Computed values

According to derived from displacements and Berry phases for the dielectric response (r2SCAN+U), iron titanium niobium oxide (FeTi$_{2}$NbO$_{8}$) (Amm2, no. 38) has an ω$_{min}$ of the polar optical modes of 75 cm⁻¹.